{"formula": "gaseous FeCpH(CO)2", "case": "name: dicarbonyl(cyclopentadienyl)hydridoiron", "xc": "ωB97M-V//ωB97X-D3(BJ)", "Fe 3d weight in the excess-electron MO of the relaxed anion [%]": 56, "C 2p weight in the excess-electron MO of the relaxed anion [%]": 24, "C 2s weight in the excess-electron MO of the relaxed anion [%]": 12, "excess-electron orbital weight outside the occupied free-atom shells (relaxed anion) [%]": 5, "RMS orbital radius of the additional electron in the relaxed negative ion [Å]": 1.7}
{"formula": "gaseous FeH2(CO)2", "case": "name: dicarbonyldihydridoiron", "xc": "ωB97M-V//ωB97X-D3(BJ)", "remark": "spin-contaminated", "Fe 3d weight in the excess-electron MO of the relaxed anion [%]": 63, "C 2p weight in the excess-electron MO of the relaxed anion [%]": 21, "O 2p weight in the excess-electron MO of the relaxed anion [%]": 14, "RMS orbital radius of the additional electron in the relaxed negative ion [Å]": 1.5}
{"formula": "gaseous FeCp(SiH3)(CO)2", "case": "name: dicarbonyl(cyclopentadienyl)(silyl)iron", "xc": "ωB97M-V//ωB97X-D3(BJ)", "Fe 3d weight in the excess-electron MO of the relaxed anion [%]": 55, "C 2p weight in the excess-electron MO of the relaxed anion [%]": 24, "C 2s weight in the excess-electron MO of the relaxed anion [%]": 11, "excess-electron orbital weight outside the occupied free-atom shells (relaxed anion) [%]": 4, "RMS orbital radius of the additional electron in the relaxed negative ion [Å]": 1.7}